Calculated properties

Calculations on the (110) surface of Zr2ZnIn in Pmmm (9.9 Å film) with vdW-DF2 (remark: doubtful: it includes the strain energy of another functional's geometry) yield a surface energy of 1.1 J/m².
Calculations on the (11-20) surface plane of AuAgBa2As2 in P-6m2, hexagonal (thickness t = 9.1 Å) with r²SCAN+SOC (remark: doubtful: it includes the strain energy of another functional's geometry) yield a surface energy of 0.7 J/m².
With HSE06, we obtain for the (100) surface plane of SnCdPbTe3 in Imm2, orthorhombic (thickness t = 6.6 Å) (remark: doubtful: it includes the strain energy of another functional's geometry) a surface energy of 0.5 J/m².
Calculations on the (100) surface of Si7C in I-42m (12.9 Å film) with HSE06 (remark: doubtful: it includes the strain energy of another functional's geometry) yield a surface energy of 1.9 J/m².
Calculations on the (100) surface plane of CuZrSiP in P4/nmm, tetragonal (thickness t = 7.1 Å) with PET-OMat-S (machine-learned potential) yield a surface energy of 1.7 J/m².
Calculations on the (101) surface plane of ScY3Mg2 in P4/mmm, tetragonal (thickness t = 3.5 Å) with LDA (remark: doubtful: it includes the strain energy of another functional's geometry) yield a surface energy of 1.3 J/m².
Calculations on the (001) surface plane of AlAu2 in Pnma, orthorhombic (thickness t = 8.9 Å) with PBEsol yield a surface energy of 1.3 J/m².
Calculations on the (001) surface plane of Zn6Ni5Mn in Immm, orthorhombic (thickness t = 11.3 Å) with r2SCAN yield a surface energy of 1.8 J/m².